{"compound": "Ta₂W₂MoRu₅", "space_group": "P2/m", "method": "mBEEF", "DOS within ~0.4 eV of EF [states/eV per atom]": 0.620}
{"compound": "CuAl2-type FeGe₂", "method": "PBEsol+DMFT", "largest paramagnetic-state d-shell local moment at long times [μB]": 0.912, "largest unscreened (instantaneous) d-shell local moment [μB]": 1.890}
{"compound": "PtNi₃", "space_group": "I4/mmm", "system": "(100) face, t_film = 3.6 Å", "method": "DFT-r2SCAN", "E_surf [J/m²]": 2.36}
{"compound": "Sr₅N₂S₂", "space_group": "C2/m", "method": "DFT (LDA)", "remark": "doubtful: it includes the strain energy of another functional's geometry", "enthalpy of formation [eV/atom]": -1.42}
{"compound": "Na₃GaF₆", "space_group": "R3̄", "system": "Ge_Ga defect, 1 of 4 replaced", "method": "BEEF-vdW", "remark": "doubtful: it includes the strain energy of another functional's geometry", "substitutional energy [eV]": 2.71}
{"compound": "In₅GaP₂Sb₄", "space_group": "P1", "system": "Sn_In defect (site 3 of 5), 1 of 10 replaced", "method": "DFT (LDA)", "remark": "doubtful: it includes the strain energy of another functional's geometry", "substitutional energy [eV]": 0.63}
{"compound": "Rb₂CdSbH", "space_group": "P2₁/m", "method": "HISS+SOC", "calculated direct band gap [eV]": 2.312}
{"compound": "Pt₂Cu₃Al₄", "space_group": "P2/m", "system": "Pd_Cu defect (next to 5 Al, 2 Cu and 3 Pt), 1 of 12 replaced", "method": "DFT (LDA)", "DOS within ~0.4 eV of EF [states/eV per atom]": 0.350}
{"compound": "AuGaTe₃", "space_group": "P1̄", "system": "(010) face, t_film = 12.8 Å", "method": "BLYP", "remark": "doubtful: it includes the strain energy of another functional's geometry", "E_surf [J/m²]": -0.03}
{"compound": "Mg₄Co", "space_group": "I4/m", "system": "Cd_Mg defect, 1 of 20 replaced", "method": "SOGGA", "substitutional energy [eV]": -0.17}
{"compound": "La3Ag2NiGaSn2", "space_group": "Amm2", "method": "BEEF-vdW", "enthalpy of formation [eV/atom]": -0.52}
{"compound": "Y2NBr3", "space_group": "C2/m", "method": "DFT-r2SCAN", "average volume per atom [Å^3/atom]": 26.8}
{"compound": "Bi₄Sb₂SeTe₈", "space_group": "P3m1", "system": "Vac_Bi× defect (site 2 of 4), supercell of 45 atoms", "method": "r²SCAN+D3(BJ)", "remark": "doubtful: the moment doesn't fit the electron count, so bands are partly filled on this k-mesh", "total spin moment per cell [μB]": 1.222, "maximum local spin moment [μB]": 0.164}
{"compound": "SrZn₂In", "space_group": "R3m", "system": "(112̄0) face, t_film = 6.6 Å", "method": "r²SCAN+SOC", "remark": "doubtful", "DOS within ~0.2 eV of EF [states/eV per atom]": 0.501}
{"compound": "Ca₅S₄Se", "space_group": "C2/m", "system": "(010) face, t_film = 4.0 Å", "method": "DFT-HSE06", "E_surf [J/m²]": 0.77}
{"compound": "HfO", "space_group": "P6̄2m", "method": "r²SCAN+rVV10", "average volume per atom [Å^3/atom]": 12.3}
{"compound": "Zn₅SSe₃Te", "space_group": "Cm", "system": "Teᵢ× defect, supercell of 30 atoms", "method": "DFT-r2SCAN", "calculated largest energy gap near the Fermi level [eV]": 1.269, "calculated ε(lowest unoccupied) − ε(highest occupied) [eV]": 1.269}
{"compound": "Ba2LaZrO6", "space_group": "C2/m", "system": "neutral O vacancy (4-fold site), 30-atom cell", "method": "DFT-r2SCAN", "DOS within ~0.4 eV of EF [states/eV per atom]": 0.755}
{"compound": "Fe₂Ni", "space_group": "Pnma", "system": "(001) face, t_film = 11.3 Å", "method": "DFT-r2SCAN", "E_surf [J/m²]": 2.45}
{"compound": "Mn₃Al₉Ga", "space_group": "Cc", "system": "far configuration", "method": "PET-OMat-S (machine-learned potential)", "E(pair) − E(isolated defects) [eV]": 0.009}
{"compound": "In₄Ga₃BP₈", "space_group": "P2", "system": "Vac_In× defect (site 2 of 4), vs. pure elements, 32 atoms/cell", "method": "DFT-r2SCAN", "formation energy [eV]": 4.13}
{"compound": "VSbO₅", "space_group": "C2/c", "system": "Va_V× defect, supercell of 28 atoms", "method": "DFT-r2SCAN", "average outward relaxation of the first-neighbor shell around the defect [angstrom]": -0.126, "largest displacement of a host atom [angstrom]": 0.705}
{"compound": "TaRu2RhAl2", "space_group": "P4mm", "system": "neutral Ta vacancy (8-fold site), 48-atom cell, from the pure elements", "method": "DFT-PBEsol", "remark": "doubtful", "formation energy [eV]": 3.90}
{"compound": "SiO₂", "space_group": "C2/m", "system": "Pd_Si defect (site 1 of 2), 1 of 12 replaced", "method": "SevenNet-0 (machine-learned potential)", "substitutional energy [eV]": 10.24}
{"compound": "B₂PSb", "space_group": "R3m", "method": "DFT-r2SCAN", "calculated largest energy gap near the Fermi level [eV]": 0.516, "calculated ε(lowest unoccupied) − ε(highest occupied) [eV]": 0.516}
{"compound": "CaYIr₂Ga", "space_group": "Imm2", "system": "(010) face, t_film = 8.6 Å", "method": "DFT-r2SCAN", "E_surf [J/m²]": 1.47}
{"compound": "Ca₂Pd₃", "space_group": "P4/mbm", "method": "MACE-MPA-0 (machine-learned potential)", "remark": "without LO-TO splitting", "highest phonon wavenumber at q = 0 (without LO–TO splitting) [1/cm]": 232}
{"compound": "CeN", "space_group": "Fm-3m", "system": "P substituting for N, 25% P", "method": "DFT-PBEsol", "remark": "doubtful", "total spin moment per cell [μB]": 0.838}
{"compound": "Sr₂Ga₃", "space_group": "C2/c", "system": "Al_Ga defect (site 3 of 3), 1 of 18 replaced", "method": "DFT-HSE06", "DOS within ~0.4 eV of EF [states/eV per atom]": 0.460}
{"compound": "Zr₂Fe₃Ge", "space_group": "P6₃/mmc", "system": "Si_Ge defect, 1 of 6 replaced", "method": "PBEsol+DMFT", "largest paramagnetic-state d-shell local moment at long times [μB]": 1.159, "largest unscreened (instantaneous) d-shell local moment [μB]": 2.079}
{"compound": "A15 Ta₃Au", "method": "optB88-vdW", "remark": "doubtful: the average over energy may be far from the value at the Fermi level itself, and can even change the other way", "DOS within ~0.4 eV of EF [states/eV per atom]": 1.120}
{"compound": "HoSF", "space_group": "P4/nmm", "system": "(100) surface, 7.5 Å film", "method": "DFT-r2SCAN", "remark": "doubtful: the cell isn't fully relaxed", "total magnetic moment per atom [Bohr magnetons per atom]": 1.33}